DFT results

When a (1 1 0)-oriented cubic InVRu2 surface (Fm-3m) is calculated with r2SCAN+rVV10, the E_vac − E_F is 4.61 eV.
When IrO2H (R-3m) is calculated with HSE06, the net magnetization is 0.00 Bohr magnetons per atom.
We ran r2SCAN+rVV10 on monoclinic In4Cd2Li3NaS10 (P21) and found that its bulk modulus is 44 GPa.
When triclinic ZnTlCsB2O5 (P1) is calculated with r2SCAN, the bulk modulus is 30 GPa.
When Fe7Ga3 (C2/m) is calculated with r2SCAN, the cell volume per atom is 12.4 Å³ per atom.
When a (1 0 1)-oriented monoclinic LiKO surface (C2/m) is calculated with r2SCAN (remark: a learned potential puts a cut that couldn't be used 0.13 J/m² lower), the χ (semilocal DFT) is 0.04 eV and the ionization energy (IE) calculated with a semilocal XC functional is 2.80 eV.
When monoclinic BiSrO3 (P21/c) is calculated with an optimally tuned hybrid (PBE-based), the tuned percentage of short-range HF exchange is 20.5 % and the Wannier spread Ω of the orbital used for tuning is 1.47 Å².
When a (1 1 1)-oriented monoclinic Pd5Se4 surface (P2) is calculated with BEEF-vdW, on RPBE's structures, the C adsorption energy (BEEF-vdW) is 2.72 eV, the BEEF-vdW-computed energy of adsorption for CH3 is 0.47 eV and the BEEF-vdW adsorption energy difference E_ads(C) − E_ads(CH3) is 2.24 eV.
When trigonal GaTi6C5Sb (P3m1) is calculated with r2SCAN, the shear modulus of elasticity is 127 GPa and the Young's modulus is 308 GPa.
When orthorhombic aluminum tantalate (Cmmm) is calculated with HSE06, the calculated minimum direct band gap is 3.49 eV and the calculated energy gap including spin-orbit interaction is 3.50 eV.
When CsTh6Al7Ge2Si9 (P-6m2) is calculated with BEEF-vdW, the specific surface energy of the easiest face in its most favourable termination is 0.34 J/m^2 and the work function of the most stable termination of the lowest-energy surface is 1.87 eV.
When tetragonal W4Ta3C3 (P4/nmm) is calculated with r2SCAN, the shear modulus of elasticity is 188 GPa and the Young's modulus is 473 GPa.
We ran r2SCAN on hexagonal GaInTi6 (P-6m2) and found that its formation energy from the elements is -0.25 eV/atom.
When SrMo2O4(AsO4)2 (P21/c) is calculated with r2SCAN, the bulk modulus is 60 GPa.
We ran G₀W₀@r2SCAN on scandium aluminate perovskite and found that its calculated minimum direct gap minus fundamental gap from G0W0, excluding exciton binding is 0.15 eV.
When monoclinic PdTe5 (P2/m) is calculated with r2SCAN+rVV10, the density is 7.19 g/cm³, the energy relative to competing phases is 29 meV/atom, the energy of cohesion is 2.97 eV/atom and the D(E_F) is 0.38 per eV per atom.